| compound | space group | method | result |
|---|---|---|---|
| CuUBr6 | C2 | r2SCAN+rVV10 | electron mass (at 11° from the normal to the ab plane) 4.3 m_e; electron mass (along b) 7.4 m_e; electron mass (at 11° from a) 21 m_e |
| AuPSe | Pca2_1 | r2SCAN+rVV10 | field gradient Vzz (P) 7.25 ×10²¹ V/m²; field gradient's asymmetry (P) 0.79; field gradient Vzz (Se) -19.2 ×10²¹ V/m²; field gradient's asymmetry (Se) 0.93 |
| Cu-Ag-Zn compound Cu2AgZn8 | C2/m | r2SCAN | permittivity at 633 nm (ε1) -22; permittivity at 633 nm (ε2) 22 |
| La6GeAs3P2 | C2/m | r2SCAN+rVV10 | electrons per atom (filled shells, La 5d) 1.9; electrons per atom (filled shells, La 4f) 0.2; band centre from the Fermi level (filled shells, La 4f) -1.06 eV; electrons per atom (filled shells, Ge 4s) 1.5; band centre from the Fermi level (filled shells, Ge 4s) -7.08 eV; electrons per atom (filled shells, Ge 4p) 3.0 |
| RbMnOsO6 | P312 | r2SCAN | electrons per atom (filled shells, Rb 4p) 6.0; band centre from the valence band top (filled shells, Rb 4p) -9.28 eV; electrons per atom (filled shells, Mn 3d) 4.8; band centre from the valence band top (filled shells, Mn 3d) -3.88 eV; electrons per atom (filled shells, Os 5d) 4.8; band centre from the valence band top (filled shells, Os 5d) -5.98 eV |
| Ce-Pt-Ga compound CePtGa3 | I4mm | r2SCAN | states at Fermi level with spin-orbit coupling 0.64 per eV per atom |
| Ni-Au-Zn compound NiAu2Zn2 | C2/m | r2SCAN | volume 14.6 Å³/atom |
| iron tantalum telluride FeTaTe4 | Pmn2_1 | r2SCAN+rVV10 | largest spin moment within a sphere 1.92 μB; mean spin splitting in the top 1 eV of filled states 0.014 eV; mean spin splitting in the bottom 1 eV of empty states 0.009 eV; best other order less best altermagnet -0.3 meV per magnetic atom |
| C6H24N4O8 | P-1 | HSE06 | calculated least direct gap 6.21 eV; calculated band gap with spin-orbit coupling 6.18 eV |
| Mg2PtGa6 | C2/m | r2SCAN | states at Fermi level with spin-orbit coupling 0.31 per eV per atom |
| ordered Ta0.8Nb0.2W | P4/mmm | r2SCAN | electrons per atom (filled shells, Ta 5d) 4.0; band centre from the Fermi level (filled shells, Ta 5d) -2.12 eV; electrons per atom (filled shells, Nb 4d) 4.3; band centre from the Fermi level (filled shells, Nb 4d) -2.08 eV; electrons per atom (filled shells, W 5d) 5.0; band centre from the Fermi level (filled shells, W 5d) -2.00 eV |
| Sr5Ga2Bi6 | Pbam | r2SCAN+rVV10 | states at the Fermi level 0.073 per eV per atom |
| ordered Ba3BiSb0.5As0.5 | P2_1/c | r2SCAN+rVV10 | volume 46.6 Å³/atom |
| lithium strontium lead oxide Li2SrPbO4 | I-42m | r2SCAN shifted to the HSE06 gap | refractive index at 589 nm (across c) 2.08; refractive index at 589 nm (along c) 2.10 |
| rubidium barium iron oxide Rb2BaFeO4 | I-4 | HSE06 | calculated least direct gap 3.00 eV |
| Ti-Co-Ni compound Ti4CoNi3 | Pmma | r2SCAN | energy of formation -0.34 eV/atom |
| rhombohedral K2Sn2O3 | - | r2SCAN | mean Bader basin volume (K) 20.4 Å³; mean Bader basin volume (Sn) 28.4 Å³; mean Bader basin volume (O) 17.1 Å³ |
| Sr-Ni-Zn compound SrNi3Zn9 | C2/m | r2SCAN | states at the Fermi level 0.38 per eV per atom |
| V-Rh compound V15Rh | Pm-3m | r2SCAN | reflectance (450 nm) 54 %; reflectance (550 nm) 54 %; reflectance (633 nm) 57 %; reflectance (650 nm) 57 % |
| calcium lanthanum nitride CaLa2N2 | Immm | r2SCAN | mean interband ε2 from 800 to 2500 nm 7.3 |
| Sr3BCNCl2 | Pnma | r2SCAN | gap slope with pressure -22.1 meV/GPa; calculated gap slope with log volume 1.08 eV; calculated least direct gap slope with log volume 1.08 eV; hydrostatic bulk modulus 48.7 GPa |
| potassium thallium lead oxide K3Tl3PbO8 | R-3m | r2SCAN shifted to the HSE06 gap | calculated onset above band gap 0.68 eV; onset of direct absorption at 10 per μm 3.37 eV; direct absorption at 589 nm 0.00 per μm; efficiency of an ideal solar cell 0.5 μm thick by direct absorption 7.8 % |
| lanthanum nickel gallium sulfide La3NiGaS7 | P6_3 | r2SCAN | bulk modulus 58 GPa |
| PbUSiO6·H2O | P21/c | r2SCAN | calculated least direct gap with spin-orbit coupling 1.86 eV |